## monoclinic hafnium dioxide, interstitial C diffusion, path: the lowest for long-range travel within one plane, charge -2
r²SCAN results
remark: a rival form or path lies close; not checked against measurements
lowest principal value of the migration dipole tensor, P<sub>saddle</sub> − ⟨P<sub>ground</sub>⟩ with the ground state averaged over its orientations (positive when it dilates the lattice): -5.8 eV
middle eigenvalue of ΔP = P<sub>saddle</sub> − ⟨P<sub>ground</sub> state⟩, with ⟨ ⟩ the average over orientations (positive for lattice expansion): -3.6 eV
largest principal value of the saddle-point elastic dipole tensor relative to the orientationally averaged ground-state dipole tensor (positive for lattice expansion): 11.5 eV

## monoclinic ZrO2 [P21/c], N migration by the vacancy mechanism, path: the lowest for long-range travel along one line, on O's site, paired with a vacancy of O, charge -1
r²SCAN results
remark: a rival form or path lies close; not checked against measurements
lowest principal value of the migration dipole tensor, P<sub>saddle</sub> − ⟨P<sub>ground</sub>⟩ with the ground state averaged over its orientations (positive when it dilates the lattice): -5.8 eV
middle eigenvalue of ΔP = P<sub>saddle</sub> − ⟨P<sub>ground</sub> state⟩, with ⟨ ⟩ the average over orientations (positive for lattice expansion): -1.8 eV
largest principal value of the saddle-point elastic dipole tensor relative to the orientationally averaged ground-state dipole tensor (positive for lattice expansion): 2.1 eV